- chalcopyrite-type zinc tin diphosphide, +3% biaxial strain in (110), no Poisson relaxation: LAK calculated energy gap 1.28 eV [experiment: unstrained ZnSnP2 (chalcopyrite, I-42d): band gap 1.45 eV]